compound & symmetry & case & functional & remark & result \\
\hline
KNa3Ta4Si8O28 & P1 & (01-1) surface & DFT-r2SCAN & - & surface energy 0.98 J/m2 \\
La5Ni4C4 & I-4m2, no. 119 & - & DFT-r2SCAN & - & max. atomic moment 0.12 Bohr magnetons; magnetization 0.00 T; magnitude of the spin polarisation of the Fermi-level density of states 0.00 %; FM stabilisation energy against the most favourable competing order -14 meV per magnetic atom \\
PbTb5Te5 & C2/m & - & r2SCAN+rVV10 & - & mean atomic volume 31.9 Å3/atom \\
ScGa3S6 & P-31c, no. 163 & - & r2SCAN, at 300 K with vibrations & - & mean atomic volume at room temperature (r²SCAN, lattice vibrations included) 29.40 Å3/atom \\
In5GaSn & Pbcm & - & DFT-r2SCAN & - & imaginary part of the interband dielectric function averaged over 800–2500 nm 109.6; mean absorption cross section per unit volume of a small sphere in water at wavelengths from 700 to 1350 nm 1.1 μm² per μm³; mean absorption cross section per unit volume of a small sphere in water at wavelengths from 400 to 700 nm 4.2 μm² per μm³ \\
LiCu2Mn6Te9 & Imm2, no. 44 & - & DFT-r2SCAN & - & E_f -0.46 eV/atom \\
Ta2Ni3Si & P63/mmc & - & r2SCAN, for the best-conducting or the mean polarisation & above a zero of ε1 at 1.88 eV that is too damped to count & energy of the first plasmon for the polarisation of highest conductivity or averaged over polarisations 21.59 eV \\
Y2Mo2O7 & I4_1/a, no. 88 & - & r2SCAN+U, Reuss's bound at 300 K & - & Reuss-averaged bulk modulus at room temperature from r2SCAN with a Hubbard U correction 186.8 GPa \\
Na2SO3 & P-3 & (11-22) surface & r2SCAN+rVV10 & perhaps lowered by a distortion & surface energy 0.58 J/m2 \\
CaBeGe & P63/mmc & - & DFT-r2SCAN & - & bulk modulus 64 GPa \\
sperrylite (platinum diarsenide) & - & - & Boltzmann transport with scattering in proportion to the density of states (r2SCAN's bands fitted to HSE06's, with spin-orbit coupling) & - & thermopower at 600 K for electron doping of 10²¹ cm⁻³ in the DOS scattering model 28 μV/K; Seebeck coefficient α with DOS-proportional scattering at a p-type doping level of 10²¹ cm⁻³ and 600 K 20 μV/K \\
Cd3Zn17O20 & Pm & - & DFT-HSE06 & - & mean atomic volume 12.5 Å3/atom \\
K6InO3 & C2/m, no. 12 & - & r2SCAN+rVV10 & - & net magnetization 0.00 μB per atom \\
Ca2MgTe3 & R-3m, no. 166 & (01-18)-oriented surface & r2SCAN+rVV10 & - & surface energy 0.54 J/m2 \\
ordered AgGa0.5Al0.5Te2 & I-42m, no. 121 & - & DFT-r2SCAN & - & net magnetization 0.00 μB per atom \\
L12 Cu3Al & Pm-3m & (221) surface & DFT-r2SCAN & - & surface energy 1.67 J/m2 \\